{"compound": "AlMe3 adsorbed on bare Ni(100)", "system": "coverage 1.04 per nm², reacted: split into AlCH3 (on Ni) and 2 × CH3 (on Ni), 2 Al-C bonds opened", "method": "vdW-DF2", "remark": "the same calculation in r2SCAN+rVV10 missed its lab check; counts from the monomer, though the vapour can be largely dimers; other products may be lower", "reactive chemisorption energy, gas-phase reference (negative = exothermic) [eV]": -0.88}
{"compound": "gaseous BMe(PH3)", "system": "name: methyl(phosphine)boron", "method": "B2GP-PLYP-D3(BJ)//ωB97X-D3(BJ)", "remark": "not checked against measurements", "E(neutral) − E(anion) at the anion's equilibrium geometry [eV]": 0.39}
{"compound": "vapor-phase conversion of SiHCl3 and AlH(CH3)2 into SiH2Cl2 and Al(CH3)2Cl by exchange of ligands", "method": "ωB97X-D3(BJ)", "ΔS‡(298 K, 1 bar) relative to separated reactants on the singlet surface [J/(mol K)]": -174.1, "ΔZPE‡ (singlet, relative to separated reactants) [kJ/mol]": 9.3}
{"compound": "Pca2_1 Hf0.5Zr0.5O2:Ge with 6.25% Ge on the cation sublattice and 1.56% uncompensated O vacancies on the O sublattice", "system": "σ = 0, single SQS configuration, Hf15Zr15Ge2O63", "method": "r2SCAN+rVV10", "remark": "not checked against measurements", "orientationally averaged static dielectric constant, clamped cell": 24.0, "mean optical dielectric constant": 4.91, "static dielectric tensor component ε11 at fixed strain, with 1 along the long axis a": 21.7, "ε22(0), electronic plus ionic, at fixed strain": 24.9, "static dielectric constant parallel to the polarization axis c at constant strain": 25.3}
{"compound": "H-covered Si(001)-2×1", "system": "band of the Si-H stretch of SiH bonded to Ge and two Si (one mode per cell) at the reacting site after the step H* + H* → H2(g) (with one atom from each of two neighbouring top atoms that aren't dimerised (SiH-H and GeH-H); each site atom also has an outer H), 2.4 nm² cell", "method": "r2SCAN+rVV10", "remark": "the product may have lower forms", "average bond length for the stretching mode [Å]": 1.492, "interatomic force constant along the bond axis, from the Cartesian Hessian [eV/Å²]": 16.2}
{"compound": "Σ61 (954)[-111] symmetric tilt grain boundary in fcc Ir", "method": "DFT-PBEsol", "remark": "not checked against measurements", "W_sep [J/m²]": 4.81}
{"compound": "gas-phase reaction AlH2I → AlH + HI", "method": "transition-state theory on CCSD(T)//ωB97M-V", "remark": "not checked against measurements; the saddle lies below the separated products", "log10 of the high-pressure-limit rate constant in s⁻¹ at 200 °C": -14.2, "log10 of the high-pressure-limit rate constant in s⁻¹ at 300 °C": -9.3, "log10 of the high-pressure-limit rate constant in s⁻¹ at 400 °C": -5.8}
{"compound": "gaseous LaH(OMe)", "system": "name: hydrido(methoxo)lanthanum", "method": "ωB97M-V//ωB97X-D3(BJ)", "remark": "not checked against measurements", "ionization energy (adiabatic) [eV]": 5.08}
{"compound": "amorphous InGaZnO4 (cooled at 3 K/ps)", "system": "Ga atom (bonded to 5 O; to 4 O without the defect; 2.37 Å from the defect) at interstitial H (charge -1; as a hydroxyl; nearest metals Ga at 2.4 Å, In at 2.6 Å, Ga at 2.7 Å, Ga at 2.9 Å and Zn at 3.1 Å)", "method": "DFT (r2SCAN)", "remark": "such values missed their lab check; a learned potential made the glass; metals trap two of the electrons, and in HSE06 such forms are almost never as stable as charge +1", "quadrupole interaction constant C_Q of the ⁷¹Ga nucleus [MHz]": -18.6, "asymmetry ηQ of the quadrupole coupling tensor": 0.30}
{"compound": "wurtzite Al0.67Sc0.33N(0001) film sandwiched between Ti-terminated TiN(111) electrodes under short-circuit conditions", "system": "8 cation planes thick, ordered alloy with zigzag chains of the rarer cation, rock-salt TiN strained to fit the film, abrupt single-domain model, with 1/3 N removed for each outermost cation at its top interface", "method": "RPBE on r2SCAN+rVV10 geometries", "remark": "not checked against measurements; the electrode is strained by up to 5.6%; such voltages were far off in lab checks, mostly with the wrong sign", "top-minus-bottom electron barrier asymmetry at D = 0, expressed as a voltage [V]": -0.63}
{"compound": "pristine Cu(111)", "system": "band of the antisymmetric C-H stretch of CH3 bonded to C (mixed with the antisymmetric C-H stretch of CH2 bonded to C and S; the lower in wavenumber of 2 such; one mode per cell) at the reacting site after the step EtSH → SEt* + H* (EtSH dissociates at a bond to H), A_cell = 0.9 nm²", "method": "DFT-PBEsol", "remark": "not checked against measurements; the product may have lower forms", "IR band intensity per simulation cell (electric field along the surface normal) [km/mol]": 2.5}
{"compound": "monoclinic HfO2(-111) hydroxylated to 2.3 bridged and 2.3 terminal OH groups/nm²", "system": "surface Hf atom (bonded to 6 O, and to S of the adsorbate; 1.8 Å below the adsorbate-free surface's top heavy atom) beside intact adsorbed BuSH, surface coverage 0.76 nm⁻²", "method": "r2SCAN ΔSCF on r2SCAN+rVV10 geometries", "remark": "its lab check passed, but had no case like this; its calibration, in a metal, may not carry over; less sure for a transition metal in a compound", "BE(Hf 4f7/2) relative to E_vac of the surface prior to adsorption (single-line experimental calibration) [eV]": 21.40}